DFT results

Rh(001)–BaO-ended BaTiO3(001) interface by r²SCAN+rVV10 with HSE06 band edges (remark: the interface didn't stay intact) → electron barrier 1.46 eV
C15 NdMg2(100) on tetragonal Sr3Ti2O7(001) by r²SCAN+rVV10 with HSE06 band edges (remark: this method failed a lab check: a barrier's change between two metals on one substrate; 4f levels left out) → electron barrier 0.06 eV, hole barrier 3.39 eV
a-Ba0.6Hf0.4O1.4/4H-SiC stack by r²SCAN with hybrid band edges (remark: a learned potential made the glass; this method failed a lab check: barrier for electrons) → electron barrier 0.041 eV
P6/mmm HfB2(0001) on Cmc21 Zn2PN3(100) by r²SCAN+rVV10 with HSE06 band edges (remark: this method failed a lab check: a barrier's change between two metals on one substrate) → electron barrier 1.49 eV, hole barrier 2.72 eV
Cu(111)–polar orthorhombic hafnia-structured ZrO2(210) interface by r²SCAN+rVV10 with HSE06 band edges → electron barrier 2.06 eV [experiment: Cu on ZrO2: Schottky barrier for electrons 3.25 eV (ALD film on (100) Si, internal photoemission)]
film of YH2 on 6H-SiC(0001) by r²SCAN with HSE06 band edges (remark: this method failed its lab check) → electron barrier 0.76 eV, hole barrier 2.15 eV
film of V3B2 on 6H-SiC(000-1) by r²SCAN with HSE06 band edges (remark: this method failed its lab check) → electron barrier 0.69 eV, hole barrier 2.22 eV
Zr5Si3 on AlN(000-1) by r²SCAN with HSE06 band edges (remark: this method failed its lab check) → electron barrier 2.47 eV, hole barrier 3.14 eV
a-Si0.8Al0.2O1.9/GaN stack by r²SCAN with hybrid band edges (remark: a learned potential made the glass; this method failed a lab check: barrier for electrons) → electron barrier 3.688 eV
cubic TiIr3(110) on tetragonal HgCdTe2(100) [zincblende (110)] by r²SCAN+rVV10 with HSE06 band edges (remark: this method failed a lab check: a barrier's change between two metals on one substrate) → electron barrier -0.31 eV, hole barrier 0.74 eV
Pu2C3-type Y2C3(110) on anti-bixbyite Mg3P2(110) by r²SCAN+rVV10 with HSE06 band edges (remark: this method failed a lab check: a barrier's change between two metals on one substrate) → electron barrier -0.04 eV, hole barrier 2.27 eV
cubic NbN(100) on cubic GaAs(110) by r²SCAN+rVV10 with HSE06 band edges (remark: this method failed a lab check: a barrier's change between two metals on one substrate) → electron barrier 0.98 eV, hole barrier 0.33 eV [experiment: NbN on GaAs: Schottky barrier for electrons 0.73 eV (n-type, after 800 C 10 s anneal, I-V)]